Simulation summary

| Compound | Case | Theory | Remark | Cu 2p3/2 binding energy (referenced to the Fermi level, calibrated to one measured line) [eV] | Cu 2p3/2 relative binding energy (substrate line set to zero) [eV] |
|---|---|---|---|---|---|
| clean Cu(100) | surface Cu atom (bonded to 8 Cu, and to O of the adsorbate; 0.1 Å above the adsorbate-free surface's top heavy atom; one of 4 alike) beside reacted N2O (split into N2 (on Cu) and O (on Cu)), 0.99 nm⁻² coverage | PBEsol ΔSCF on r²SCAN+rVV10 geometries | other products may be lower | 932.36 | -0.45 |